hcp magnesium [P6$_3$/mmc] by r²SCAN → resistivity ρ at 300 K 4.1 μΩ·cm [measured: resistivity = 4.46 μΩ cm (hcp, 273 to 293 K)]
SiZn$_4$ [I$\bar{4}$2m] by PET-OMat-S (machine-learned potential) (remark: without LO-TO splitting) → ω$_{max}$(Γ) 292 cm-1
Cu$_2$NiO$_4$Si [P2/m], uniaxial [001] strain of -1.6% by PBEsol+DMFT → maximum dynamically screened moment of a d shell in the paramagnetic state 1.867 Bohr magnetons, max. d-shell μ$_{inst}$ 1.905 Bohr magnetons
Ni$_3$Sc$_2$Y [P4/mmm] by rev-vdW-DF2 → formation energy per atom -0.49 eV per atom
GaKPo$_2$ [I4/mcm] by r²SCAN → directionally averaged hole effective mass (harmonic mean) 0.513 m_0
Ca2AgIn [P4/mmm] by HSE → density of electronic states g(E) within roughly 0.2 eV on either side of the Fermi level 0.582 states/eV per atom
HgSb$_4$Sn$_2$Zn [I$\bar{4}$], +4.5% shear, axes [110] and [001] by r²SCAN+D3(BJ)-ATM → E(ε) − E(0) 6.233 meV atom⁻¹, shear stress 1.378 GPa
Ti2PdSb3 [P-4m2] by PET-OMAD-S (machine-learned potential) → formation energy per atom -0.46 eV per atom
Al$_4$S$_2$SeTe [R3m], 1 GPa by HSE06+D3(BJ) (remark: without LO-TO splitting) → ω$_{max}$(Γ) 492 cm-1
Al$_2$LaPd$_4$Y [P$\bar{6}$m2] by GGA-PBEsol → volume 19.2 A^3/atom
HgBe3STe3 [Amm2] by GGA-PBEsol → directionally averaged hole effective mass (harmonic mean) 0.218 m_0
C$_3$SiTa$_4$ [Pmm2] by SevenNet-l3i5 (machine-learned potential) (remark: doubtful: it relaxed to a cell whose proportions differ from the given one's by over 8%) → bulk elastic modulus 248 GPa
MoPtS$_3$Te [P3m1] by HSE → calculated bandgap energy 0.00 eV
Mg$_2$STe$_3$Zn$_2$ [Pmm2], uniaxial [100] strain of +1% by HSE → calculated bandgap energy 2.09 eV
KNaS$_2$Zn [C2/c] by r²SCAN → lowest Γ-point phonon frequency excluding acoustic modes (imaginary reported as negative) 50.79 cm-1, average electronic part of the relative permittivity 3.679, n$_{avg}$ (long-wavelength limit, mean over directions) 1.918
Cu$_3$GeSr$_2$ [R$\bar{3}$m] by GGA-PBEsol → C$_{33}$ 93.51 GPa, C$_{44}$ 23.89 GPa, polycrystalline Poisson's ratio ν (Hill average) 0.304, longitudinal wave velocity of the polycrystalline aggregate 3.950 km/s, transverse sound velocity v$_t$ of the polycrystalline aggregate 2.095 km/s, Debye temperature derived from elastic moduli 260.9 K